First-principles data

Within vdW-DF2, a (101̄0) slab of KFeMo₂O₈ in P3̄m1, No. 164 (thickness t = 4.9 Å) is found to have a largest spin moment on one atom of 0.848 μB.

Within HSE06 hybrid DFT, neutral antisite hafnium on the arsenic sublattice (Hf_{As}) in Hf₆CuAs₂ in P31m, No. 157 (27-atom supercell, elemental reference states) (remark: doubtful: it includes the strain energy of another functional's geometry) is found to have a formation energy of 4.66 eV.

MgAg₈In₂ in C2/m, No. 12 was studied in r2SCAN meta-GGA, where its shortest distance between two atoms equals 2.875 Å.

Within vdW-DF2, LaAu10Ag2 in P-1 is found to have a density of states within about 0.4 eV of the Fermi level of 0.304 states/eV per atom.

A gallium substitutional on platinum (Ga_{Pt}) in CrPtPd₆ in P4/mmm, No. 123 (1 out of 4) was studied in PBEsol+DMFT, where its largest lasting moment of a d shell in the paramagnet equals 4.297 μB and its largest instantaneous moment of a d shell equals 4.391 μB.

An iron substitutional on ruthenium (Fe_{Ru}) in NaRuF₆ in R3̄, No. 148 (1 out of 4) was studied in r2SCAN meta-GGA (remark: doubtful: it relaxed to a cell whose proportions differ from the given one's by over 8%), where its substitution energy equals 0.49 eV.

Within HSE06 hybrid DFT, a niobium substitutional on hafnium (Nb_{Hf}) in Ba₃ScHf₂O₉ in P3̄m1, No. 164 (1 out of 4) is found to have a substitution energy of -1.33 eV.

Within PET-MAD-S 1.6 (machine-learned potential), the (001) surface of YPo in Fm-3m (15.6 Å film) is found to have a surface energy of 0.06 J/m2.